DFT results

[ωB97X-D3(BJ)] gaseous RuCp(SiH3)(CO)⁻, doublet, rearranged, anion of: carbonyl(cyclopentadienyl)(silyl)ruthenium: zero-point energy = 3.176 eV
[ωB97X-D3(BJ)] gaseous Ti(iPr)(OMe)3⁺, doublet, cation of: isopropyltrimethoxotitanium: zero-point energy = 5.923 eV
[ωB97X-D3(BJ)] gaseous SnCl2(NEt2)⁻, singlet, anion of: dichloro(diethylamido)tin: zero-point energy = 3.824 eV
[ωB97X-D3(BJ)] gaseous Si(vinyl)Cl3, name: trichloro(vinyl)silane: zero-point energy = 1.333 eV
[ωB97X-D3(BJ)] gaseous W(OMe)3⁺, singlet, cation of: trimethoxotungsten: zero-point energy = 3.455 eV
[ωB97X-D3(BJ)] gaseous GeMe3(NHMe), name: trimethyl(methylamino)germane: zero-point energy = 4.479 eV
[ωB97X-D3(BJ)] gaseous SeHI, name: hydridoiodoselenium: zero-point energy = 0.218 eV
[ωB97X-D3(BJ)] gaseous Ti(NMe2)(OH)⁻, doublet, anion of: (dimethylamido)(hydroxo)titanium: zero-point energy = 2.517 eV
[ωB97X-D3(BJ)] gaseous PtMe⁺, singlet, cation of: methylplatinum (remark: lacks the spin-orbit correction): zero-point energy = 0.940 eV, lowest harmonic wavenumber = 527 cm-1, highest harmonic wavenumber = 3158 cm-1
[ωB97X-D3(BJ)] gaseous GaH2Br, name: bromodihydridogallium: zero-point energy = 0.389 eV
[ωB97X-D3(BJ)] gaseous Ga(NH2)3⁺, doublet, cation of: triamidogallium: zero-point energy = 2.037 eV
[ωB97X-D3(BJ)] gaseous YCl2(OMe)⁻, doublet, anion of: dichloro(methoxo)yttrium: zero-point energy = 1.160 eV, lowest harmonic wavenumber = 51 cm-1, highest harmonic wavenumber = 3020 cm-1